DFT results

formula, space group, theory, computed E_gap [eV]
ZrCl2, P63/mmc, HSE06, 1.37
rhombohedral SnONH, R3m, HSE06, 3.42
trigonal Ni₂Te, P3̄m1, r²SCAN, 0.00
delta-Gd₂Si₂O₇, Pnma, HSE06, 6.91
rhombohedral LaInO₃, R3c, HSE06, 4.37
orthorhombic NaMg₂InTe₄, Pmn2₁, HSE06, 2.69
NiZnAs, F-43m, r2SCAN+rVV10, 0.00
CaPoO3, R-3, HSE06, 3.83
monoclinic Ti₉W₂O₂₄, C2/m, r2SCAN+U, 1.13
orthorhombic RhSnF₇, Imma, HSE06, 3.47
monoclinic Ag₂BeSiS₄, Pc, HSE06, 3.59
rhombohedral KScSeS, R3m, HSE06, 2.41
monoclinic InSnF₇, P2₁, evGW0, 8.12
orthorhombic CsAlW₂O₈, Cmcm, DD-r2SCANH with spin-orbit coupling, 5.24
monoclinic AlIrV₂O₈, C2/m, r2SCAN+U, 1.47
orthorhombic SrTa₂N₄, Pnma, HSE06, 1.80
Li2SrCaGa2N4, P21/c, r²SCAN, 2.55
BaMg2As2, I4/mmm, HSE06, 1.12
monoclinic Mg₂As₂O₇, P2₁/c, an optimally tuned hybrid with spin-orbit coupling, 7.07
triclinic K₂₄Bi₇BrCl₄₈, P1̄, HSEsol, 2.66
Cs2H(NH2), Pnna, HSE06, 3.52
rhombohedral Lu₆Y₄Te₁₅, R3̄c, r2SCAN+D4, 1.44
monoclinic AgAu₂In₃O₆, C2/m, HSE06, 1.35
trigonal LiInN, P3̄m1, HSE06, 1.57
tetragonal CuGa₃P₂Se₂, P4̄m2, DD-r2SCANH with spin-orbit coupling, 1.48
monoclinic PtCO₃, P2₁/m, HSE06+D3, 2.16
rhombohedral CsSc₃Te₄, R3̄m, r²SCAN, 0.00
hexagonal CsAgPt₃Se₄, P6/mmm, G0W0 with spin-orbit coupling, 1.33
triclinic YBi₇O₁₂, P1, r²SCAN, 2.29
rhombohedral ordered SrLaScGe₀.₅Si₀.₅O₆, R3, HSE06, 6.01
trigonal GaHfSe₃, P3̄m1, HSE06, 0.88
CuZnSc2GaO6, P21/m, HSE06, 3.00